DFT results

According to r2SCAN+rVV10, the band of the antisymmetric Si-C stretch of CH3 bonded to Si (mixed with the motion of the slab's own bonds; rock of CH3 bonded to Si; 2 modes per cell) at the reacting site before the step O-SiMe3* + ZrCl4 → O-ZrCl3* + SiMe3Cl (earlier: SiMe3(NMe2) binds at O-H and loses NMe2 as HNMe2) on α-cristobalite SiO2(101) with 4.9 single silanols per nm² (1.6 nm² cell) (remark: such values missed their lab check in r2SCAN+rVV10; less sure, as it couples to atoms that were held) has a harmonic wavenumber of the lowest mode in the band of 688 cm-1 and an upper end of the band's harmonic frequency range of 692 cm-1.